First-principles data

compound & system & functional & Cl-La distance at the transition state (a bond that the reaction forms) [Å] & B-F distance at the transition state (a bond that the reaction forms) [Å] & B-Cl distance at the transition state (a bond that the reaction breaks) [Å] & lower bound on the transition state's imaginary frequency [cm-1] \\
\hline
LaF$_{3}$(0001) & ligand transfer F* + BF2Cl → Cl* + BF3, which hands Cl to a top La atom (originally bonded to 9 F), cell area 1.33 nm² & r²SCAN+rVV10 & 3.10 & 1.33 & 2.29 & 26 \\